Within GGA-PBEsol, Sn2ZnCdO6 (R3, no. 146) (under uniaxial strain of +1.5% in the [0001] direction) is found to have a V/N of 12 Å3/atom.